DFT results

adsorbate-free Cu(111) surface, ordered monolayer of the sulfonic acid C12H26O3S (R-SO3H → RSO3* + ½ H2, R = dodecyl), 2-molecule cell, 5.21 molecules/nm² by rev-vdW-DF2 (remark: this kind of calculation missed its lab check) => adlayer thickness from the outermost atom of the uncoated surface to that of the adsorbates, disregarding hydrogen 16.4 Å